Computed values

Compound; System; observed; Functional; Computed energy gap [eV]
phi-AgIn₂; at 2 GPa; AgIn2 (C16, I4/mcm) at ambient pressure: band gap = 0 eV (a metal, no gap); HSE06 hybrid DFT; 0.0